DFT results

crystal  space group  case  method  remark  result
trigonal Al₆Gd₅LaO₁₈  P321  H interstitial defect (Hᵢ)  r2SCAN  -  ΔV_rel(H_i) 7.3 Å3; difference in total cell magnetic moment (with minus without one interstitial H atom) -0.29 Bohr magnetons
orthorhombic ZrSrO₃  Pnma  H interstitial defect (Hᵢ)  r2SCAN  -  ΔV_rel(H_i) 5.4 Å3; difference in total cell magnetic moment (with minus without one interstitial H atom) 0.00 Bohr magnetons
trigonal Al₄In₂O₉  P-3c1  H interstitial defect (Hᵢ)  r2SCAN  -  ΔV_rel(H_i) 8.2 Å3; difference in total cell magnetic moment (with minus without one interstitial H atom) 0.00 Bohr magnetons
behierite (TaBO₄)  -  H interstitial defect (Hᵢ)  r2SCAN  -  ΔV_rel(H_i) 4.9 Å3
tetragonal SnBe₂SiP₄  I-4  H interstitial defect (Hᵢ)  r2SCAN  -  ΔV_rel(H_i) 7.6 Å3; difference in total cell magnetic moment (with minus without one interstitial H atom) 0.00 Bohr magnetons
c-Zr₃N₄  -  H interstitial defect (Hᵢ)  r2SCAN  -  ΔV_rel(H_i) 3.1 Å3; difference in total cell magnetic moment (with minus without one interstitial H atom) 0.00 Bohr magnetons
NaMo3Te3  P63/m  interstitial H  r2SCAN+rVV10  -  ΔV_rel(H_i) 2.7 Å3; difference in total cell magnetic moment (with minus without one interstitial H atom) 0.00 Bohr magnetons
tetragonal HfMgN₂  I4₁/amd  H interstitial defect (Hᵢ)  r2SCAN  -  ΔV_rel(H_i) 2.2 Å3; difference in total cell magnetic moment (with minus without one interstitial H atom) 0.00 Bohr magnetons
rhombohedral Al₃InO₆  R3  H interstitial defect (Hᵢ)  r2SCAN  -  ΔV_rel(H_i) 7.3 Å3; difference in total cell magnetic moment (with minus without one interstitial H atom) 0.00 Bohr magnetons
orthorhombic AlAuTe₂  Ibam  H interstitial defect (Hᵢ)  r2SCAN+rVV10  in a cell of 8 atoms  ΔV_rel(H_i) -4.4 Å3
chalcopyrite BeSiN₂  -  H interstitial defect (Hᵢ)  r2SCAN  in a cell of 24 atoms  ΔV_rel(H_i) 5.2 Å3
MgAl2N2  R-3m  interstitial H  r2SCAN  -  ΔV_rel(H_i) 3.9 Å3; difference in total cell magnetic moment (with minus without one interstitial H atom) 0.00 Bohr magnetons
orthorhombic MgCa₃Te₄  Cmmm  H interstitial defect (Hᵢ)  r2SCAN  -  ΔV_rel(H_i) 4.4 Å3; difference in total cell magnetic moment (with minus without one interstitial H atom) 0.00 Bohr magnetons
rock salt NbC  Fm-3m  H interstitial defect (Hᵢ)  r2SCAN  -  ΔV_rel(H_i) 3.9 Å3; difference in total cell magnetic moment (with minus without one interstitial H atom) 0.00 Bohr magnetons
cubic spinel Ge₃N₄  -  H interstitial defect (Hᵢ)  r2SCAN  in a cell of 28 atoms  ΔV_rel(H_i) 7.9 Å3
rhombohedral WBeN₂  R3m  H interstitial defect (Hᵢ)  r2SCAN  -  ΔV_rel(H_i) 3.3 Å3; difference in total cell magnetic moment (with minus without one interstitial H atom) 0.00 Bohr magnetons
trigonal WMgN₂  P3₁  H interstitial defect (Hᵢ)  r2SCAN  -  ΔV_rel(H_i) 4.1 Å3; difference in total cell magnetic moment (with minus without one interstitial H atom) 0.90 Bohr magnetons
trigonal Zr₂NaN₃  P-3m1  H interstitial defect (Hᵢ)  r2SCAN  -  ΔV_rel(H_i) 0.3 Å3; difference in total cell magnetic moment (with minus without one interstitial H atom) 0.00 Bohr magnetons
tetragonal SnCd₂GeP₄  I-4  H interstitial defect (Hᵢ)  r2SCAN  -  ΔV_rel(H_i) 15.7 Å3; difference in total cell magnetic moment (with minus without one interstitial H atom) 0.00 Bohr magnetons
orthorhombic Mo₃NbB₅  Cmcm  H interstitial defect (Hᵢ)  r2SCAN  -  ΔV_rel(H_i) 2.7 Å3
triclinic Ta₁₀Mg₂₁N₃₀  P1  H interstitial defect (Hᵢ)  r2SCAN  -  ΔV_rel(H_i) -3.4 Å3; difference in total cell magnetic moment (with minus without one interstitial H atom) 0.00 Bohr magnetons
RuOsSi2  P21  interstitial H  r2SCAN  -  ΔV_rel(H_i) 3.2 Å3; difference in total cell magnetic moment (with minus without one interstitial H atom) 0.99 Bohr magnetons
NiAs-type MgTe  -  H interstitial defect (Hᵢ)  r2SCAN  -  ΔV_rel(H_i) 5.8 Å3; difference in total cell magnetic moment (with minus without one interstitial H atom) 0.00 Bohr magnetons
cubic AlCo₃  Pm-3m  H interstitial defect (Hᵢ)  r2SCAN  in a cell of 8 atoms  ΔV_rel(H_i) 2.1 Å3
orthorhombic GaCeO₃  Pnma  H interstitial defect (Hᵢ)  r2SCAN+U  -  ΔV_rel(H_i) 2.1 Å3; difference in total cell magnetic moment (with minus without one interstitial H atom) -4.92 Bohr magnetons
tetragonal Al₄InN₅  I-4  H interstitial defect (Hᵢ)  r2SCAN  -  ΔV_rel(H_i) 6.2 Å3; difference in total cell magnetic moment (with minus without one interstitial H atom) 0.96 Bohr magnetons
cubic GaIrOsTi  F-43m  H interstitial defect (Hᵢ)  r2SCAN  -  ΔV_rel(H_i) 4.5 Å3; difference in total cell magnetic moment (with minus without one interstitial H atom) 0.96 Bohr magnetons